First-principles data

With HSE06 on r2SCAN geometries, we obtain for an O atom (bonded to 3 In and 1 Zn; to 3 In without the defect; 3.01 Å from the defect) at interstitial H (charge -1; as H on metal; nearest metals Zn at 1.7 Å, In at 1.9 Å, Ga at 3.1 Å, Ga at 3.4 Å and Zn at 3.4 Å) in InGaZnO4 (amorphous, low density, 5.53 g/cm³) (remark: such values missed their lab check; a learned potential made the glass; usually not the lowest form at this charge; the sign means little, as η is near 1) a NQCC C_Q for ¹⁷O of 1.33 MHz.